Computed values

At the HSE06 level, the (1 1 0) face of CdPo (cadmium polonide) (No. 216) (11.8 Å slab) shows an ionization potential of 5.25 eV.

At the HSE12s level, the (1 1 0) face of AlPdZr₂ (No. 123) (4.2 Å slab) (remark: doubtful: it includes the strain energy of another functional's geometry) shows a surface energy of 1.63 J/m2.

Experimentally, undoped SbSI (phase not stated) has a band gap of 2.0 eV (approximate value). According to HSE06+D3(BJ), a substitutional Se impurity at the I site (Se(I)) in SbSI (antimony sulphoiodide) (No. 12) (sublattice concentration 1/12) has a calculated widest gap near the Fermi level of 1.921 eV and a calculated gap between filled and empty levels of 0.000 eV.

According to HISS, the (1 0 0) face of Sc₂YN₃ (No. 11) (16.9 Å slab) has a calculated smallest direct gap of 1.205 eV.

At the BEEF-vdW level, Hf substituting for Sc (8-fold site) in Sc4Pt2PdAg (R-3m) (1 in 16) shows a density of states within about 0.4 eV of the Fermi level of 0.779 states/eV per atom.

At the r2SCAN+rVV10 level, Ag₃CuSr₄Ba₄Sb₄ (No. 215) (remark: doubtful: it includes the strain energy of another functional's geometry) shows a formation energy of -0.78 eV/atom.

At the r2SCAN level, Cu₄AuPd₅ (No. 38) shows a mean distance from Pd to its 12 nearest neighbours of 2.716 Å.

According to WC, VAgBaTe₃ (No. 11) has a density of states within about 0.4 eV of the Fermi level of 0.579 states/eV per atom, a spin polarisation near the Fermi level of 83.43 % and a largest spin moment on one atom of 2.032 μB.